TaNb2W3 in Amm2
functional: DFT (PBEsol)
bulk elastic modulus: 253 GPa

InCo₂Ge₂ in #164
functional: SevenNet-l3i5 (machine-learned potential)
bulk elastic modulus: 110 GPa

ordered ScTe₀.₅Se₀.₅ in #166
functional: PET-OMat-S (machine-learned potential)
bulk elastic modulus: 70 GPa

MgInAlO4 in R3m
functional: MACE-MPA-0 (machine-learned potential)
bulk elastic modulus: 154 GPa

bismuth niobate in #13
functional: SevenNet-0+D3(BJ) (machine-learned potential)
bulk elastic modulus: 110 GPa

Ti5Cr in P4/mmm
functional: PET-OMat-S (machine-learned potential)
bulk elastic modulus: 103 GPa

TaW in Cmmm
functional: DFT (PBEsol)
bulk elastic modulus: 263 GPa

Hg4STe3 in R3m
functional: PET-OMAD-S (machine-learned potential)
bulk elastic modulus: 43 GPa